Ga₄AlSb₂As₃ [Cm] by r2SCAN meta-GGA → ρ_calc 5.117 g/cm³, average nearest-neighbor distance 2.498 Å, lattice constant a 21.51 Å, unit-cell parameter b 4.146 Å, length of lattice vector c 5.855 Å, β angle of the conventional unit cell 105.7 deg
L11 NiCu, neutral Cu-site vacancy (VCu), 32-atom simulation cell by DFT-LDA (remark: doubtful) → D(E) averaged from about 0.4 eV below to about 0.4 eV above E_F 0.992 states/eV per atom
CsRbNa₂H₄O₄ [Cm] by DFT (PBE) (remark: doubtful: the cell and its end members may not have kept one structure) → mixing energy relative to RbNaH₂O₂ and CsNaH₂O₂ in the Pm structure 1.295 meV per atom
ScTaS₆ [Pm], neutral S-site vacancy (VS) (site 6 of 6), 32-atom cell, μ_i = μ_i(pure element) by r2SCAN+D3(BJ) → E_f 3.26 eV